First-principles data

With ωB97M(2)//PBE0-D3(BJ), we obtain for the gas-phase reaction [CuH]2 → 2 CuH (remark: not checked against measurements) a 298 K dissociation enthalpy of 144.5 kJ mol⁻¹. Calculations on an In atom (neighbours O at 2.01, 2.11, 2.15, 2.20 and 2.28 Å; nearest metal In at 3.30 Å; 4.87 Å from the defect) at an O vacancy (charge +1; the missing O was bonded to 2 In, 1 Ga and 1 Zn; nearest metals In at 2.1 Å, Zn at 2.3 Å, In at 2.6 Å, In at 3.2 Å and Ga at 3.2 Å) in amorphous InGaZnO_x (In/Ga/Zn molar ratio 5/1/3) with HSE06 on r2SCAN geometries (remark: a learned potential made the glass; it may ionize in a larger cell; this form is never the stable one in HSE06) yield a site-projected s spin magnetisation (PAW sphere) of 0.003 electrons, a p component of the local spin magnetization in the PAW sphere of 0.001 electrons and an on-site d spin population (PAW sphere) of 0.001 electrons. With optB88-vdW//r2SCAN+rVV10, we obtain for an inhibitor layer of CF3COOH (bound by CF3COOH → C2O2F3* + ½ H2) on bare Ru(0001) (1.57 nm² cell) (remark: r2SCAN+rVV10 missed its lab check on layers' densities and losses) a saturation density of molecules, until sites are exhausted or further molecules bind over 1.1 eV more weakly than the first of 6.3 molecules per nm². With r2SCAN, we obtain for H solute at the Σ5(210)[001] STGB in fcc Cu (solute in its most stable interstitial site, area per solute 0.86 nm²) (remark: this method missed its lab check) an energy of the segregated solute minus that of the solute on an interstitial site in bulk Cu of -0.28 eV. With r2SCAN+rVV10, we obtain for a shorted capacitor of polar (Pca21) HfO2 (111) between W-ended WN(0001) electrodes (6 cation planes thick, NiAs-type WN strained to fit the film, abrupt single-domain model, polarization counted from cubic fluorite, planes counted from the interface that the polarization points away from) (remark: not checked against measurements; the electrode is strained by up to 5.0%) a mean QTAIM charge of the cations in cation plane 1 of 2.52 e, a mean QTAIM charge of the cations in cation plane 2 of 2.65 e, a mean QTAIM charge of the cations in cation plane 3 of 2.66 e, a mean QTAIM charge of the cations in cation plane 4 of 2.66 e, a mean QTAIM charge of the cations in cation plane 5 of 2.66 e and a mean QTAIM charge of the cations in cation plane 6 of 2.41 e. With B2GP-PLYP-D3(BJ)//ωB97X-D3(BJ), we obtain for the gas-phase dissociative ionization e⁻ + Ru(allyl)2(cod) → Ru(allyl)2 + cod⁺ + 2 e⁻ (cod: 1,5-cyclooctadiene) (remark: not checked against measurements; a ground state's spin is unsure) a thermochemical onset at 0 K of 11.37 eV. Calculations on a free-standing (001) film of 6 cation layers cut from tetragonal (P42/nmc) ZrO2 (indexed on a 3.6 × 3.6 × 5.2 Å cell, with 3 H2O taken up on each face per 26 Å² cell) with r2SCAN+rVV10 (remark: not checked against measurements; the film left that phase as it relaxed, and what it became depends on the search; some molecules are loosely bound and turn easily; sensitive to the arrangement of H) yield an average metal–oxygen bond distance for O bonded to 2 cations on the side with the lower vacuum level of 2.00 Å, an average Bader charge Q$_{B}$ of oxygen with 2 neighbouring cations at the face where the vacuum level is lower of -1.25 e, an average metal–oxygen bond distance for O bonded to 3 cations on the side with the lower vacuum level of 2.15 Å, an average Bader charge Q$_{B}$ of oxygen with 3 neighbouring cations at the face where the vacuum level is lower of -1.35 e, a ⟨d(OH–cation)⟩ for OH shared by 2 cations (lower-vacuum-level surface) of 2.20 Å and a mean QTAIM charge of OH bonded to 2 cations at the surface with the lower vacuum energy level of -0.70 e. Calculations on a bilayer of H-WSTe (Te-W-S from the bottom) on MoSe2 midway between AbA BcB and AbA CaC stacking (sites labeled bottom to top, uppercase for anions and lowercase for cations, strained to the same lattice parameter) with optB86b-vdW (remark: not checked against measurements) yield a ΔV (top vacuum − bottom vacuum) of -1255.2 mV. With scalar-relativistic PBE0, we obtain for the isolated neutral Be–Os diatomic system (ΔE = E$_{pair}$ − ΣE_atom, lowest electronic state identified) (remark: not checked against measurements; lacks spin-orbit coupling, which matters here) an interaction energy at a separation of 1.3 Å of 7.588 eV, an interaction energy at a separation of 1.4 Å of 3.659 eV, an interaction energy at a separation of 1.5 Å of 1.160 eV, an interaction energy at a separation of 1.6 Å of -0.383 eV and an interaction energy at a separation of 1.8 Å of -1.743 eV. With RPBE, we obtain for hexagonal TaN (P-6m2) (WC structure, sheared on the (10-10) plane in the [0001] direction, all other stresses zero) (remark: not checked against measurements) a shear strain (engineering) at peak stress of 15 %. Calculations on an O vacancy (charge +1; the missing O was bonded to 3 Ga; nearest metals Ga at 2.0 Å, Ga at 2.4 Å, Ga at 2.5 Å, Ga at 3.1 Å and Zn at 3.5 Å) in amorphous Ga-Zn-O with Ga:Zn = 5:1 with LAK on r2SCAN geometries (remark: not checked against measurements; a learned potential made the glass; this form is never the stable one in HSE06) yield a standard deviation σ of the entire In, Ga and H hyperfine pattern in ESR of 160.4 mT, an rms EPR linewidth ΔB$_{rms}$ (whole pattern, In, Ga and H hyperfine structure, top-contributing nucleus left out) of 5.6 mT and a spin participation ratio (as a fraction of a cell of about 170 atoms) of 0.021. Calculations on the reaction Ir(hfac)(CO)2* → Ir(hfac)(CO)* + CO* on Ir(211) (hfac: hexafluoroacetylacetonate) with r2SCAN+rVV10//rev-vdW-DF2 (remark: this method puts whole depositions too far uphill) yield a reaction energy with each species adsorbed separately of -0.87 eV. Calculations on the pre-reaction complex of the gas-phase silylation ScBr$_{3}$ + SiH$_{2}$Cl$_{2}$ → Sc(SiHCl$_{2}$)Br$_{2}$ + HBr (spin-zero state) with ωB97M-V//ωB97X-D3(BJ) (remark: not checked against measurements) yield a ΔH_298 with respect to the isolated reactants of -67.9 kJ mol⁻¹. With a collision-limit estimate on PBE0-D3(BJ), we obtain for the gas-phase reaction Y(MeCp)3 → Y(MeCp)2 + MeCp (remark: not checked against measurements) a log10 of an upper bound on the high-pressure rate constant in s⁻¹ at 200 °C of -20.5, a log10 of an upper bound on the high-pressure rate constant in s⁻¹ at 300 °C of -13.2 and a log10 of an upper bound on the high-pressure rate constant in s⁻¹ at 400 °C of -8.2. With HISS, we obtain for oxygen vacancy in amorphous In–Ga–O (In:Ga = 2:1) (over 30 sampled electron-trap-capable sites, E$_{C}$ − E$_{F}$ = 0 eV) (remark: a learned potential made the glass; not checked against measurements) a fraction of sites for which q = +2 is the stable charge state of 60 % and a fraction of sites for which q = 0 is the stable charge state of 40 %. With r2SCAN+rVV10, we obtain for rutile TiO2 with 1 Mg for Ti and 1 O vacancy in 8 formula units (lowest arrangement found, (110) film clamped to the lattice of SnO2, space group P1, the ideal rutile cell's axes a ≤ b) (remark: not checked against measurements; for one orientation of the dopants; the cell is polar, so this may be a frozen ferroelectric's response; undoped rutile TiO2 comes out much too soft; includes local shifts around the defects) an ionic polarization P$_{ion}$ (nominal charges) of 12.8 μC/cm2. Calculations on SiF$_{3}$CH$_{3}$* → SiF$_{2}$CH$_{3}$* + F* on the Si-terminated Mo$_{3}$Si(110) surface with harmonic transition-state theory on r2SCAN+rVV10//rev-vdW-DF2 (remark: the same calculation in rev-vdW-DF2 missed its lab check on barriers) yield a log10 k$_{fwd}$ (s⁻¹) at 200 °C of 1.8, a log10 k$_{fwd}$ (s⁻¹) at 300 °C of 3.6, a log10 k$_{fwd}$ (s⁻¹) at 400 °C of 4.8, a log10 of the reverse rate constant in s⁻¹ at 300 °C, per site at unit coverages of 4.7 and a log10 of the reactive sticking coefficient at 300 °C of -8.9. With harmonic transition-state theory on RPBE//rev-vdW-DF2, we obtain for the reaction Si2H6* → 2 SiH3* on Si-terminated C54-TiSi2(111) precovered with 4.4 CH3CH(CH3)O per nm² (periodic surface cell of 1.36 square nanometres) (remark: the surface itself rearranges; the layer rearranges into a lower form than its reference; an adsorbed state may be short-lived; the layer has a lower arrangement that the search missed; counts from the reactant's rearranged layer; the top may be too high, as its layer is in a higher form than the reactant's; the search may have missed a lower arrangement of the layer; only an estimate, as no saddle converged; the reactant is unbound in this method, so this means little) a log10 k$_{fwd}$ (s⁻¹) at 200 °C of -13.4, a log10 k$_{fwd}$ (s⁻¹) at 300 °C of -9.5 and a log10 k$_{fwd}$ (s⁻¹) at 400 °C of -6.8. Calculations on cleavage through a sheet of Be on Al sites in the (10-10) plane of AlN (P63mc) (wurtzite structure, 1.62 Be per nm² or 1 per 4 primitive cells of the plane, neutral cell, cut between atomic planes 1.79 Å apart, with Al and N outermost on both sides) with r2SCAN yield a rigid decohesion energy at an opening of 0.25 Å of 0.568 J/m^2, a rigid decohesion energy at an opening of 0.45 Å of 1.395 J/m^2, a rigid decohesion energy at an opening of 0.65 Å of 2.245 J/m^2, a rigid decohesion energy at an opening of 0.9 Å of 3.180 J/m^2, a rigid decohesion energy at an opening of 1.4 Å of 4.469 J/m^2 and a rigid decohesion energy at an opening of 2.2 Å of 5.358 J/m^2. Calculations on a Zn atom (neighbours O at 1.96, 1.97, 1.99 and 2.07 Å; H at 1.73 Å; nearest metal Zn at 2.93 Å; 1.73 Å from the defect) at interstitial H (charge 0; as H on metal; nearest metals Zn at 1.7 Å, Zn at 1.8 Å, Zn at 2.4 Å, Zn at 2.7 Å and Zn at 3.4 Å) in amorphous Ga-Zn-O with Ga:Zn = 1:5 with r2SCAN (remark: a learned potential made the glass; the structure isn't a minimum in HSE06; this form is never the stable one in HSE06) yield a site-projected s spin magnetisation (PAW sphere) of -0.013 electrons, a p component of the local spin magnetization in the PAW sphere of -0.002 electrons and an on-site d spin population (PAW sphere) of 0.094 electrons. Calculations on bis(cyclopentadienyl)dimethylhafnium adsorbed on a full inhibitor layer of acetic acid (bound by AcOH → C2H3O2* + ½ H2; 7.4 per nm²), less one molecule per cell, on bare W(110) (1.48 nm² cell, gas at 10 Pa) with transition-state theory on rev-vdW-DF2//r2SCAN+rVV10 (remark: not checked against measurements; with estimated vibrations) yield a lg θ$_{eq}$ for molecular adsorption at 250 °C, with no reactions considered of -10.9. Calculations on a layer of C adatoms on tetragonal MoSi$_{2}$(110) with Mo/Si termination (periodic surface cell of 1.25 square nanometres) with r2SCAN+rVV10//rev-vdW-DF2 (remark: not checked against measurements) yield an average formation energy per adsorbed species at 0.8 per square nanometre, relative to CH$_{4}$ and H$_{2}$ in the gas phase of 1.46 eV, an average formation energy per adsorbed species at 2.4 per square nanometre, relative to CH$_{4}$ and H$_{2}$ in the gas phase of 1.57 eV and an average formation energy per adsorbed species at 4.0 per square nanometre, relative to CH$_{4}$ and H$_{2}$ in the gas phase of 1.89 eV. With r2SCAN, we obtain for a vacancy of Ga next to interstitial F in wurtzite GaN (P63mc) (charge -2) (remark: such values missed their lab check, which had only other elements) an initial-state contribution to the Ga 2p XPS binding-energy shift from the pristine crystal, averaged over 2 atoms 2.6 Å from the defect centre of -0.42 eV, an initial-state Ga 2p BE shift vs. pristine bulk (one atom, 2.7 Å from defect center) of -0.40 eV, an initial-state Ga 2p BE shift vs. pristine bulk (one atom, 2.9 Å from defect center) of -0.99 eV, an initial-state Ga 2p BE shift vs. pristine bulk (one atom, 3.2 Å from defect center) of -1.09 eV, an initial-state contribution to the Ga 2p XPS binding-energy shift from the pristine crystal, averaged over 3 atoms 3.3 Å from the defect centre of -1.09 eV and an initial-state contribution to the Ga 2p XPS binding-energy shift from the pristine crystal, averaged over 2 atoms 3.6 Å from the defect centre of -1.12 eV. With harmonic transition-state theory on optB88-vdW//rev-vdW-DF2, we obtain for the reaction Ti(N(CH3)2)2(C2H5)Cl* → Ti(N(CH3)2)2Cl* + C2H5* on Al-terminated γ-TiAl(110) (remark: the same calculation in rev-vdW-DF2 missed its lab check on barriers) a log10 k$_{fwd}$ (s⁻¹) at 200 °C of 7.5, a log10 k$_{fwd}$ (s⁻¹) at 300 °C of 8.6, a log10 k$_{fwd}$ (s⁻¹) at 400 °C of 9.4 and a log10 of the reverse rate constant in s⁻¹ at 300 °C, per site at unit coverages of 4.9.